Calculated properties

When the reaction Rh(CH2CHCHCH2)* + O* → Rh* + CH2CHCHCH2O* on Rh(111) is calculated with rev-vdW-DF2 (remark: this method puts whole depositions too far uphill), the ΔE of reaction with adsorbates at infinite separation is 0.72 eV. We ran r2SCAN ΔSCF on r2SCAN+rVV10 geometries on a surface Mo atom (bonded to 10 Mo, and to Ti of the adsorbate; level with the adsorbate-free surface's top heavy atom; one of 2 alike) beside the adsorbed product of the step TiCl2* → TiCl* + Cl* (earlier: TiCl4 dissociates at its bond to Cl, then the fragment gives Cl to the face) on adsorbate-free Mo(110) (coverage = 0.89/nm2) (remark: its lab check passed, but had no case like this; the product may have lower forms) and found that its Mo 3d5/2 core-level binding energy relative to E_F (calibrated against one experimental peak) is 227.50 eV, its XPS chemical shift of Mo 3d5/2 from the substrate component is -0.40 eV, its Mo 3d5/2 initial-state shift vs. the substrate line is -0.40 eV and its screening component of the substrate-referenced molybdenum 3d5/2 binding-energy shift is 0.00 eV. We ran r2SCAN+rVV10 on rescaled rev-vdW-DF2 geometries on an adatom of boron on the NiAl(110) surface terminated by a mixed aluminum–nickel layer (1.4 B/nm², most stable site) (remark: the same calculation in rev-vdW-DF2 missed its lab check on pure metals) and found that its B adsorbate formation energy relative to BH3(g) less 3/2 H2(g) (negative means exothermic) is -0.31 eV. We ran scalar-relativistic ωB97M-V on an isolated neutral Cl–Hg atom pair (state: lowest found, energy reference: free atoms) (remark: not checked against measurements) and found that its interaction energy at a separation of 1.3 Å is 41.37 eV, its interaction energy at a separation of 1.4 Å is 26.81 eV, its interaction energy at a separation of 1.5 Å is 17.01 eV, its interaction energy at a separation of 1.6 Å is 10.42 eV, its interaction energy at a separation of 1.8 Å is 3.124 eV and its interaction energy at a separation of 2 Å is 0.075 eV. When the reaction Si-Si + H2 → Si-H + H-Si of one molecule with one Si-Si bond in a-Si:H (10% H, H12Si108 cell) (local geometry of one bond chosen for a low-lying saddle point: length 2.34 Å, target Si attached to 4 Si, departing Si attached to 4 Si at 93°, 104° and 139° relative to the bond) is calculated with r2SCAN+rVV10 (remark: barely checked against measurements; a learned potential made the glass; other bonds change too; some cells of the glass have a lower form; probably about 0.2 eV too low, to judge by coupled cluster on molecules; the highest of 3 saddles), the E_TS (vs. free gas + empty glass) is 0.87 eV. We ran r2SCAN meta-GGA on wz-Al0.75Sc0.25N with Hf and compensating vacancies on 6.25% and 2.08% of the cation lattice sites, respectively ((0001) thin film under +1% biaxial strain, one quasirandom Al32Sc12Hf3N48 supercell) (remark: not checked against measurements) and found that its a lattice parameter is 3.309 Å and its unit-cell parameter c is 4.884 Å. We ran r2SCAN meta-GGA on a Ga atom (bonded to 4 O; 2.43 Å from the defect) at interstitial H (charge -1; as a hydroxyl; nearest metals Ga at 2.4 Å, Zn at 2.5 Å, Zn at 2.6 Å, In at 2.7 Å and In at 2.8 Å) in a-InGaZnO4 (cooling rate 3 K/ps) (remark: such values missed their lab check; a learned potential made the glass; metals trap two of the electrons, and in HSE06 such forms are almost never as stable as charge +1; includes a lasting rearrangement of the glass) and found that its ⁷¹Ga quadrupolar coupling constant C_Q is -14.4 MHz and its asymmetry η_Q of the quadrupole coupling tensor is 0.72. When the reaction [C6H6N]* + MoCl5 → Cl* + [C6H6N]MoCl4 at a full inhibitor layer of aniline (bound by aniline + OH* → C6H6N* + H2O; 4.5 per nm²) on amorphous Al2O3 with 7.2×10¹⁴ OH/cm² (simulation cell cross-section 1.11 nm²) is calculated with optB88-vdW//r2SCAN+rVV10 (remark: not checked against measurements; a higher saddle may lie on the way; from a constrained structure, not a true saddle; one patch of a glass that a learned potential made; the constraint may raise the top; the slab has a lower form), the energy of the transition state with respect to the separated reactants is 1.93 eV and the energy barrier with respect to the adsorbed state is 2.68 eV.